With r²SCAN-D4//ωB97X-D3(BJ), we obtain for an intermediate of the gas-phase ligand exchange GaF3 + SnCl4 → GaClF2 + SnCl3F (singlet, with both the old and the new bonds) (remark: not checked against measurements) an enthalpy at 298 K relative to the separated reactants of -83.8 kJ/mol. With ωB97M-V//ωB97X-D3(BJ), we obtain for the product complex of the gas-phase oxygen transfer IrCl(CO)2 + N2O → IrOCl(CO)2 + N2 (singlet) (remark: not checked against measurements; strong spin-orbit coupling is left out) an enthalpy at 298 K relative to the separated reactants of -72.7 kJ/mol. Calculations on the pre-reaction complex of the gas-phase insertion IrCl₃ + SiF₂ → Ir(SiClF₂)Cl₂ (spin multiplicity 3) with PBE0-D3(BJ)//ωB97X-D3(BJ) (remark: not checked against measurements; strong spin-orbit coupling is left out) yield an enthalpy at 298 K relative to the separated reactants of -199.6 kJ/mol. Calculations on a reaction intermediate of TiBr₄ + Ga(CH₃)₃ → Ti(CH₃)Br₃ + Ga(CH₃)₂Br (ligand exchange, gas phase) (spin multiplicity 1, containing both the breaking and the forming bonds) with r²SCAN-D4//ωB97X-D3(BJ) (remark: not checked against measurements) yield an enthalpy at 298 K relative to the separated reactants of 4.9 kJ/mol.